{"compound": "orthorhombic intermetallic W5Co", "space_group": "No. 65", "system": "at 7.5 GPa", "method": "PBEsol", "density of states within about 0.2 eV of the Fermi level [states/eV per atom]": 0.909, "spin polarisation near the Fermi level [%]": -18.61, "largest spin moment on one atom [μB]": 1.158}
{"compound": "trigonal ZrSi5C6", "space_group": "No. 156", "method": "LDA", "remark": "doubtful: it includes the strain energy of another functional's geometry", "formation energy [eV per atom]": -0.13}
{"compound": "wurtzite CdS", "space_group": "No. 186", "system": "+2% uniaxial strain along [11-20]", "method": "Stillinger-Weber (force field)", "energy relative to the unstrained cell [meV/atom]": 3.149, "uniaxial stress, positive in tension [GPa]": 2.018}
{"compound": "ScTaO4", "space_group": "I-4m2", "method": "PBEsol", "hole mass (harmonic mean over directions) [m_e]": 1.732, "shear modulus (Hill average) [GPa]": 55.50, "Young's modulus (Hill average) [GPa]": 150.8, "elastic constant C11 [GPa]": 399.3, "elastic constant C12 [GPa]": 102.2}